Calculated properties

r2SCAN meta-GGA gives a (110) slab of MgTe (Fm-3m, No. 225) (t_film = 16.7 Å) a ⟨dNN⟩ of 2.858 Å, a vertical distance between the film's topmost and bottommost nuclei of 15.02 Å and a shortest interatomic distance of 2.772 Å.

DFT (PBE) predicts that a (110) slab of AuInSn (I4mm, No. 107) (t_film = 4.7 Å) has a ⟨dNN⟩ of 2.953 Å, a vertical distance between the film's topmost and bottommost nuclei of 2.541 Å and a shortest interatomic distance of 2.940 Å.

DFT (PBEsol) gives a (001)-cut slab of CoCu2 (thickness ≈ 11 Å, Ag substituted for the outermost Cu) a ⟨dNN⟩ of 2.449 Å, a geometric thickness (center to center of the outermost atoms) of 9.791 Å and a substituent–host nearest-neighbor distance in the film of 2.744 Å.

PBE+D3(BJ) gives a free-standing 2D crystal of WMoTe4 (Pmn21, No. 31) (number of layers: 2) a ⟨dNN⟩ of 2.740 Å, a geometric thickness (center to center of the outermost atoms) of 10.98 Å and a mean interlayer distance of 6.823 Å.

DFT (PBEsol) predicts that the (001) surface of alpha-TeO2 (P41212) (9.3 Å film) has a ⟨dNN⟩ of 1.894 Å, a vertical distance between the film's topmost and bottommost nuclei of 7.392 Å and a shortest interatomic distance of 1.856 Å.

r2SCAN meta-GGA predicts that a (010) slab of MgZn2Se3 (Imm2, No. 44) (t_film = 6.1 Å) has a ⟨dNN⟩ of 2.420 Å, a vertical distance between the film's topmost and bottommost nuclei of 4.434 Å and a shortest interatomic distance of 2.385 Å.

PBE+D3(BJ) predicts that a free-standing 2D crystal of BiInSe2Te (R3m, No. 160) (number of layers: 3) has a ⟨dNN⟩ of 2.851 Å, a geometric thickness (center to center of the outermost atoms) of 25.99 Å and a mean interlayer distance of 9.506 Å.

DFT (PBE) predicts that a (100) slab of LaRhSi3 (I4mm, No. 107) (t_film = 6.4 Å) has a ⟨dNN⟩ of 2.545 Å, a vertical distance between the film's topmost and bottommost nuclei of 4.418 Å and a shortest interatomic distance of 2.325 Å.

DFT-LDA predicts that a (110) slab of IrInBi (F-43m, No. 216) (t_film = 9.1 Å) has a ⟨dNN⟩ of 2.709 Å, a vertical distance between the film's topmost and bottommost nuclei of 7.156 Å and a shortest interatomic distance of 2.628 Å.

PBE+D3(BJ) predicts that a sheet of AgSiF6 (P-1) (1 layer) has a ⟨dNN⟩ of 1.763 Å, a geometric thickness (center to center of the outermost atoms) of 2.491 Å, a cell parameter a of 4.690 Å and a b-axis length of 5.164 Å.

DFT (PBE) gives a (100) slab of LaGeSn (I-4m2, No. 119) (t_film = 4.3 Å) a ⟨dNN⟩ of 2.849 Å, a vertical distance between the film's topmost and bottommost nuclei of 3.505 Å and a shortest interatomic distance of 2.730 Å.

DFT (PBE) predicts that a (100) slab of ZrTiN2 (Pmmn, No. 59) (t_film = 7.7 Å) has a ⟨dNN⟩ of 2.074 Å, a vertical distance between the film's topmost and bottommost nuclei of 6.278 Å and a shortest interatomic distance of 1.979 Å.

DFT (PBEsol) gives the (11-20) surface of Hg2SSe (P3m1) (8.5 Å film) a ⟨dNN⟩ of 2.505 Å, a vertical distance between the film's topmost and bottommost nuclei of 6.990 Å and a shortest interatomic distance of 2.464 Å.

rev-vdW-DF2 predicts that a free-standing 2D crystal of Zr2WTiSe8 (P2/m, No. 10) (number of layers: 2) has a ⟨dNN⟩ of 2.587 Å, a geometric thickness (center to center of the outermost atoms) of 9.455 Å and a mean interlayer distance of 6.126 Å.

PBE+D3(BJ) gives a sheet of Hf4ZrS10 (C2/m) (2 layers) a ⟨dNN⟩ of 2.538 Å, a geometric thickness (center to center of the outermost atoms) of 8.701 Å and a mean interlayer distance of 5.778 Å.

DFT (PBEsol) gives a (010) slab of Ti2SiGe (Cmmm, No. 65) (t_film = 4.3 Å) a ⟨dNN⟩ of 2.610 Å, a vertical distance between the film's topmost and bottommost nuclei of 2.191 Å and a shortest interatomic distance of 2.582 Å.

DFT (PBE) gives a (001)-cut slab of Cr (thickness ≈ 10 Å, Mn substituted for the outermost Cr) (remark: doubtful) a ⟨dNN⟩ of 2.481 Å, a geometric thickness (center to center of the outermost atoms) of 8.730 Å and a substituent–host nearest-neighbor distance in the film of 2.487 Å.

r2SCAN meta-GGA gives a (110) slab of W4Mo3 (I4/mmm, No. 139) (t_film = 4.4 Å) a ⟨dNN⟩ of 2.573 Å, a vertical distance between the film's topmost and bottommost nuclei of 2.100 Å and a shortest interatomic distance of 2.570 Å.

DFT (PBE) gives a (010) slab of WMoGe2Si2 (Amm2, No. 38) (t_film = 7.0 Å) a ⟨dNN⟩ of 2.558 Å, a vertical distance between the film's topmost and bottommost nuclei of 5.034 Å and a shortest interatomic distance of 2.515 Å.

DFT (PBEsol) gives a (001) film of Ag (about 10 Å thick, with In for the outermost Ag) a ⟨dNN⟩ of 2.867 Å, a geometric thickness (center to center of the outermost atoms) of 8.729 Å and a substituent–host nearest-neighbor distance in the film of 3.090 Å.

DFT (PBE) predicts that the (100) surface of beta-Sn (I41/amd) (8.9 Å film) has a ⟨dNN⟩ of 3.071 Å, a vertical distance between the film's topmost and bottommost nuclei of 5.983 Å and a shortest interatomic distance of 3.068 Å.

DFT-LDA predicts that a (10-10) slab of TaN (P-62m, No. 189) (t_film = 11.9 Å) has a ⟨dNN⟩ of 2.061 Å, a vertical distance between the film's topmost and bottommost nuclei of 10.06 Å and a shortest interatomic distance of 2.024 Å.

DFT (PBE) gives the (11-20) surface of InGaPAs (P3m1) (4.1 Å film) a ⟨dNN⟩ of 2.400 Å, a vertical distance between the film's topmost and bottommost nuclei of 2.540 Å and a shortest interatomic distance of 2.331 Å.

DFT (PBE) gives a (001) slab of B20 CoGe (t_film = 4.6 Å) a ⟨dNN⟩ of 2.351 Å, a vertical distance between the film's topmost and bottommost nuclei of 3.055 Å and a shortest interatomic distance of 2.320 Å.

DFT (PBEsol) gives a (11-20) slab of HfC (P63mc, No. 186) (t_film = 3.8 Å) a ⟨dNN⟩ of 2.137 Å, a vertical distance between the film's topmost and bottommost nuclei of 2.738 Å and a shortest interatomic distance of 2.110 Å.

DFT (PBEsol) predicts that a (11-20) slab of KLuF4 (R-3m, No. 166) (t_film = 7.7 Å) has a ⟨dNN⟩ of 2.210 Å, a vertical distance between the film's topmost and bottommost nuclei of 6.312 Å and a shortest interatomic distance of 2.080 Å.

DFT (PBE) predicts that a (110) slab of WMoSi4 (C2/m, No. 12) (t_film = 8.9 Å) has a ⟨dNN⟩ of 2.556 Å, a vertical distance between the film's topmost and bottommost nuclei of 7.691 Å and a shortest interatomic distance of 2.527 Å.

PBE+D3(BJ) gives a free-standing 2D crystal of PdTa2S2Se4 (C2/m, No. 12) (number of layers: 2) a ⟨dNN⟩ of 2.465 Å, a geometric thickness (center to center of the outermost atoms) of 10.03 Å and a mean interlayer distance of 6.033 Å.

DFT (PBEsol) gives a (101)-cut slab of Bi2O2Te (about 8 Å thick, orientation given in the ordered crystal's axes, with antimony in place of the outermost bismuth) a ⟨dNN⟩ of 2.302 Å, a geometric thickness (center to center of the outermost atoms) of 5.670 Å and a substituent–host nearest-neighbor distance in the film of 2.018 Å.

DFT (PBEsol) predicts that a (0001) slab of AgMg3 (P63/mmc, No. 194) (t_film = 7.3 Å) has a ⟨dNN⟩ of 2.969 Å, a vertical distance between the film's topmost and bottommost nuclei of 5.143 Å and a shortest interatomic distance of 2.890 Å.

PBE+D3(BJ) predicts that a free-standing 2D crystal of Ga2SeS (P63mc, No. 186) (number of layers: 4) has a ⟨dNN⟩ of 2.418 Å, a geometric thickness (center to center of the outermost atoms) of 28.33 Å and a mean interlayer distance of 7.860 Å.

DFT (PBEsol) predicts that the (11-20) surface of SnGe4C (P3m1) (5.8 Å film) has a ⟨dNN⟩ of 2.240 Å, a vertical distance between the film's topmost and bottommost nuclei of 5.021 Å and a shortest interatomic distance of 1.513 Å.